First-principles data

Task: estimate the DFT (r2SCAN) result for CLiY₃ (Pm3̄m).
Answer: volume 24.8 Å³/atom

Task: estimate the DFT (r2SCAN) result for As₁₂BaCs₁₁YZr₅ (P1).
Answer: volume 41.4 Å³/atom